| crystal | case | functional | remark | shortest Ga–As bond [Å] | longest Ga–As bond length [Å] | distance from surface Ga to the bonded O atom of the adsorbate [Å] |
|---|---|---|---|---|---|---|
| clean GaAs(110) surface | surface Ga atom (bonded to 3 As, and to O of the adsorbate; 0.5 Å below the adsorbate-free surface's top heavy atom; one of 2 alike) beside reacted O3 (split into O2 (on As and Ga) and O (on Ga)), adsorbate coverage of 0.74 per nm² | r2SCAN+rVV10 | other products may be lower | 2.47 | 2.58 | 2.03 |